compound & space group & system & functional & result \\
\hline
intermetallic RuFeNiAl & F-43m, #216 & - & revPBE & magnetic moment 1.05 Bohr magnetons per atom \\
MoW2NbC4 (molybdenum tungsten niobium carbide) & Pmm2, #25 & under 5 GPa pressure & LAK & electronic density of states near the Fermi level (within about 0.2 eV) 0.332 states/eV per atom \\